DFT results

Task: estimate the r2SCAN+rVV10 result for the band of the Mo-O stretch of O bonded to Mo (one mode per cell) at the reacting site after the step O-H* + MoO2Cl2 → O-MoO2Cl* + HCl on hydroxylated (001)-oriented monoclinic HfO<sub>2</sub> surface with 7.6 × 10¹⁴ bridging OH/cm² (cell covering 1.1 square nanometres) (remark: not checked against measurements; the product may have lower forms).
Answer: per-cell infrared absorption intensity for light polarized normal to the surface 78 km/mol

Task: estimate the r2SCAN+rVV10 result for the band of the symmetric Hf-O stretch of O bonded to C and Hf (mixed with the O-C stretch of CH3 bonded to O; one mode per cell) at the reacting site after the step O-Hf(OMe)3* + H2O → O-Hf(OH)(OMe)2* + MeOH (earlier: Hf(OMe)4 monomer binds at O-H and loses OMe as MeOH) on (101) surface of α-cristobalite SiO<sub>2</sub> with 4.9 Q³ silanols/nm² (cell covering 1.6 square nanometres) (remark: not checked against measurements; the product may have lower forms; less sure, as it couples to atoms that were held).
Answer: per-cell infrared absorption intensity for light polarized normal to the surface 15 km/mol

Q: What does rev-vdW-DF2 give for the band of the O-H stretch of weakly hydrogen-bonded OH bonded to Ga (one mode per cell) at the reacting site before the step O-H* + TiCl4 → O-TiCl3* + HCl on amorphous InGaZnO4 with 6.9 OH per nm² (1.2 nm² cell) (remark: not checked against measurements; one small patch, and a learned potential made the glass)?
A: The per-cell infrared absorption intensity for light polarized normal to the surface is 6.0 km/mol.

Task: estimate the PBEsol result for the band of the in-plane vibration of H bonded to three Co (2 modes per cell) at the reacting site after the step aniline → NHPh* + H* (aniline dissociates at a bond to H) on clean Co(0001) (cell covering 0.8 square nanometres) (remark: not checked against measurements; the product may have lower forms).
Answer: per-cell infrared absorption intensity for light polarized normal to the surface 0.2 km/mol

Task: estimate the PBEsol result for the band of the bend of NH bonded to two Si (mixed with the antisymmetric Si-N stretch of NH bonded to two Si; the lower in wavenumber of 2 such; one mode per cell) at the reacting site after the step Ru(dmbd)(CO)3 → Ru(dmbd)(CO)2* + CO (dmbd = 2,3-dimethylbutadiene) on β-Si<sub>3</sub>N<sub>4</sub>(0001) with NH<sub>2</sub> and NH coverages of 6.0 and 6.0 nm⁻² (cell covering 1.5 square nanometres) (remark: not checked against measurements; the product may have lower forms).
Answer: per-cell infrared absorption intensity for light polarized normal to the surface 10 km/mol

Q: What does r2SCAN+rVV10 give for the band of the bend of CH bonded to two C and two W (mixed with the bend of CH bonded to two C and W; C-C stretch of CH bonded to two C and W; the 3rd highest in wavenumber of 5 such; 2 modes per cell) at the reacting site after the step RuCp2 → Ru(C5H5)* + C5H5* on clean W(110) (cell covering 1.1 square nanometres) (remark: not checked against measurements; the product may have lower forms)?
A: The per-cell infrared absorption intensity for light polarized normal to the surface is 0.8 km/mol.

Task: estimate the r2SCAN+rVV10 result for the band of the symmetric Ru-Si stretch of Si bonded to three Ru (one mode per cell) at the reacting site after the step SiH2* → SiH* + H* (earlier: SiH4 dissociates at its bond to H, then the fragment gives H to the face) on clean Ru(0001) (cell covering 1.0 square nanometres) (remark: not checked against measurements; one H had left the Si atom beforehand, which the equation doesn't show; the product may have lower forms).
Answer: per-cell infrared absorption intensity for light polarized normal to the surface 0.5 km/mol

Task: estimate the r2SCAN+rVV10 result for the band of the symmetric C-H stretch of CH3 bonded to C (2 modes per cell) at the reacting site after the step AlMe2(OiPr) → AlMe(OiPr)* + Me* on bare Mo(110) (1.1 nm² cell) (remark: not checked against measurements; the product may have lower forms).
Answer: per-cell infrared absorption intensity for light polarized normal to the surface 3.2 km/mol

Task: estimate the PBEsol result for the band of the bend of OH bonded to Ga (the higher in wavenumber of 2 such; one mode per cell) at the reacting site after the step O-H* + SiMe3(NMe2) → O-SiMe3* + HNMe2 on GaAs(110) fully covered with Ga–OH and As–H groups (one adsorbate per top-layer Ga or As) (cell covering 1.4 square nanometres) (remark: not checked against measurements; the product may have lower forms).
Answer: per-cell infrared absorption intensity for light polarized normal to the surface 14 km/mol

Task: estimate the rev-vdW-DF2 result for the band of the symmetric C-H stretch of CH3 bonded to C (the higher in wavenumber of 2 such; one mode per cell) at the reacting site after the step ZnEt2 → ZnEt* + Et* on clean Rh(111) (cell covering 1.0 square nanometres) (remark: not checked against measurements; the product may have lower forms).
Answer: per-cell infrared absorption intensity for light polarized normal to the surface 0.7 km/mol

Task: estimate the rev-vdW-DF2 result for the band of the symmetric Hf-Cl stretch of Cl bonded to Hf (mixed with the motion of the slab's own bonds; one mode per cell) at the reacting site after the step O-H* + O-HfCl3* → (O)2HfCl2* + HCl (earlier: HfCl4 binds at O-H and loses Cl as HCl) on Si(100)-(2×1) with 0.5 ML OH and 0.5 ML H (one of each on every dimer, OH all on one side of the row) (cell covering 1.2 square nanometres) (remark: not checked against measurements; the product may have lower forms; less sure, as it couples to atoms that were held).
Answer: per-cell infrared absorption intensity for light polarized normal to the surface 19 km/mol

Task: estimate the r2SCAN+rVV10 result for the band of the Mo-O stretch of O bonded to Mo (one mode per cell) at the reacting site after the step MoO2Cl* → MoO2* + Cl* (earlier: MoO2Cl2 dissociates at its bond to Cl) on clean Ir(111) (cell covering 1.0 square nanometres) (remark: not checked against measurements; the product may have lower forms).
Answer: per-cell infrared absorption intensity for light polarized normal to the surface 88 km/mol

Task: estimate the r2SCAN+rVV10 result for the band of the antisymmetric deformation of CH3 bonded to Al (10 modes per cell) at the reacting site after the step O-SiMe3* + Al2Me6 → O-Al2Me5* + SiMe4 (earlier: SiMe3(NMe2) binds at O-H and loses NMe2 as HNMe2) on hydroxylated α-Al<sub>2</sub>O<sub>3</sub>(0001) slab bearing 15.3 bridging OH per square nanometer of surface (cell covering 1.4 square nanometres) (remark: not checked against measurements; the product may have lower forms).
Answer: per-cell infrared absorption intensity for light polarized normal to the surface 7.4 km/mol